Computed values

Q: What does GGA-PBEsol give for Y2O3 (R-3c) (+0.75% biaxial strain in the (0001) plane) (remark: doubtful)?
A: The hole eff. mass (directional harmonic avg.) is 2.181 m_0.

Task: estimate the r²SCAN result for HfNi2Si2 (I4/mmm) (remark: doubtful: it includes the strain energy of another functional's geometry).
Answer: ΔEf -0.78 eV per atom

Task: estimate the GGA-PBEsol result for Ti2MoCN2 (P-3m1) (+1.6% uniaxial strain along [1-100]).
Answer: electronic DOS in a window of about ±0.4 eV centered on the Fermi energy 0.404 states/eV per atom, ΔE vs. the undeformed cell 3.130 meV per atom and stress along the uniaxial loading direction (positive for tension) 6.665 GPa

Q: What does GGA-PBE give for beta-trisilicon tetranitride?
A: The computed Eg is 4.15 eV.
Experiment gives Si3N4 (amorphous) a band gap of 5.0 eV (approximate value).

Task: estimate the GGA-PBEsol result for RbCeOSe (Pmm2) (+3.6% biaxial strain in the (001) plane).
Answer: unit-cell edge length a 4.096 Å, lattice parameter b 5.613 Å, unit-cell edge length c 5.405 Å, calculated density 4.283 g/cm3, mean NN distance 2.590 Å and shortest O–X distance (X in the first shell) 2.196 Å

Q: What does r²SCAN give for Sn3SeTe2 (P-3m1)?
A: The mean atomic volume is 30.5 Å^3/atom.

Q: What does SevenNet-l3i5 (machine-learned potential) give for the tantalum niobium phosphide Ta2Nb3P5 (C2/m)?
A: The ΔEf is -0.70 eV per atom.

Q: What does LDA give for the indium gallium aluminum arsenide InGa2AlAs4 (Cm) (-0.75% uniaxial strain along [001])?
A: The unit-cell edge length a is 13.44 Å, the lattice parameter b is 4.057 Å, the unit-cell edge length c is 6.966 Å, the calculated density is 5.161 g/cm3, the mean NN distance is 2.446 Å and the shortest As–X distance (X in the first shell) is 2.403 Å.